Simulation summary

Within DFT (r2SCAN), Ag2TeS [#5] is found to have a colour CIELAB (L*) of 78, a colour CIELAB (a*) of -5, a colour CIELAB (b*) of 13 and a colour CIELAB (C*) of 14.
LaPdScS3 [#11] was studied in DFT (r2SCAN), where its plasma frequency equals 0.84 eV, its rms Fermi velocity equals 2.57 ×10⁵ m/s, its resistivity times mean free path equals 192 ×10⁻¹⁶ Ω m², its lowest plasma frequency equals 0.57 eV, its highest plasma frequency equals 1.09 eV and its resistivity times mean free path along best axis equals 123 ×10⁻¹⁶ Ω m².